Within r2SCAN+rVV10, the 119Sn Mössbauer effect in Bi2S4Sn in R-3m is found to have a Sn isomer shift δ (vs. CaSnO3 or SnO2) of 3.86 mm/s, a quadrupolar splitting for Sn of 0.02 mm/s, a V_zz(Sn) of -0.20 ×10²¹ V/m² and an asymmetry parameter η of the Sn EFG tensor of 0.00.
Within r2SCAN+rVV10, the 119Sn Mössbauer effect in CsGaSnTe3 in Cmcm is found to have a Sn isomer shift δ (vs. CaSnO3 or SnO2) of 3.55 mm/s, a quadrupolar splitting for Sn of 0.13 mm/s, a V_zz(Sn) of -1.50 ×10²¹ V/m² and an asymmetry parameter η of the Sn EFG tensor of 0.68.
The 119Sn Mössbauer effect in Sc8Sn in I4/mmm was studied in DFT (r2SCAN), where its Sn isomer shift δ (vs. CaSnO3 or SnO2) equals 1.60 mm/s, its quadrupolar splitting for Sn equals 0.38 mm/s, its V_zz(Sn) equals -4.61 ×10²¹ V/m² and its asymmetry parameter η of the Sn EFG tensor equals 0.00.
Within DFT (r2SCAN), the 119Sn Mössbauer effect in Ba2O6SnZr in Fm-3m is found to have a Sn isomer shift δ (vs. CaSnO3 or SnO2) of 0.06 mm/s and a quadrupolar splitting for Sn of 0.00 mm/s.